B2GP-PLYP-D3(BJ)//ωB97X-D3(BJ) gives the gas-phase dissociative ionization e⁻ + HfI(NMe2) → Hf(NMe2) + I⁺ + 2 e⁻ (remark: not checked against measurements; includes a large, rough spin-orbit shift) a thermochemical threshold energy at 0 K of 14.11 eV.

r2SCAN gives an In atom (bonded to 4 O; to 5 O without the defect; 2.72 Å from the defect) at an O vacancy holding two H (charge +2; as one H on metal and a hydroxyl; the missing O was bonded to 2 In and 2 Zn; nearest metals Zn at 1.9 Å, Zn at 2.0 Å, In at 2.3 Å, In at 2.7 Å and Ga at 3.5 Å) in amorphous InGaZnO4 of low density (5.24 g/cm³) (remark: such values missed their lab check, which had only other elements; a learned potential made the glass) a quadrupole coupling C_Q of ¹¹⁵In of -107 MHz and a field-gradient asymmetry η of 0.89.